Calculated properties

| Compound | Space group | Functional | Electron effective mass [m_e] |
|---|---|---|---|
| rhombohedral Ba3Rh(BO3)3 | R-3, rhombohedral | DFT (r2SCAN) | 5.60 |
| orthorhombic Tl3AtBr2 | Immm, orthorhombic | r2SCAN+rVV10 | 0.31 |
| HfS2 | Fd-3m | DFT (r2SCAN) | 0.37 |
| tetragonal Mg6ZnVO8 | P4/mmm, tetragonal | r2SCAN+U | 0.37 |
| perovskite HoGaO3 | - | DFT (r2SCAN) | 0.45 |
| triclinic AlPSeS3 | P1, triclinic | DFT (r2SCAN) | 0.83 |
| triclinic Ba2Mg7F18 | P-1, triclinic | DFT (r2SCAN) | 0.52 |
| tetragonal Tl3FeCl5 | I422, tetragonal | r2SCAN+U+rVV10 | 16.00 |
| Fr4RuO4 | I4/m | r2SCAN+rVV10 | 16.00 |
| triclinic C10H10Cl2N2Si | P-1, triclinic | r2SCAN+rVV10 | 3.70 |
| monoclinic LiTl2TbCl6 | P2_1/c, monoclinic | r2SCAN+rVV10 | 0.69 |
| triclinic SrLa2P2N6 | P-1, triclinic | DFT (r2SCAN) | 0.64 |
| trigonal bismuth(III) iodide | P-31m, trigonal | r2SCAN+rVV10 | 0.54 |
| trigonal Cs3Pr(PO4)2 | P-3m1, trigonal | DFT (r2SCAN) | 0.77 |
| monoclinic Na3HfF7 | Cm, monoclinic | DFT (r2SCAN) | 0.64 |
| tetragonal FrEuSb | P4/nmm, tetragonal | r2SCAN+rVV10 | 1.10 |
| Y4Ga2O9 | Pbcn | DFT (r2SCAN) | 0.45 |
| monoclinic SrAgScTe3 | P2_1/m, monoclinic | r2SCAN+rVV10 | 0.52 |
| orthorhombic Cs2Pt3Se4 | Fmmm, orthorhombic | r2SCAN+rVV10 | 1.00 |
| orthorhombic KMgMoF6 | Imma, orthorhombic | r2SCAN+U | 0.95 |
| La2FeN3 | Immm | DFT (r2SCAN) | 0.49 |
| monoclinic Cd5(BO3)3Cl | Cm, monoclinic | DFT (r2SCAN) | 0.38 |
| orthorhombic RbAlVF6 | Imma, orthorhombic | r2SCAN+U | 0.55 |
| monoclinic NaY(NH2)4 | Cc, monoclinic | DFT (r2SCAN) | 0.47 |